First-principles data

r2SCAN run on copper on the Al sublattice at the Σ3 (111)[1-10] symmetric tilt grain boundary in NiAl with the CsCl structure, segregant areal density 1.76 nm^-2 (remark: the solute's site lies off the boundary plane) finished: min. Cu-Ni interatomic distance, d_min = 2.37 angstrom, min. Cu-Al interatomic distance, d_min = 2.75 angstrom, Bader charge q_B of the Cu impurity = -0.13 e, additional expansion perpendicular to the boundary plane vs. the clean boundary = -0.01 angstrom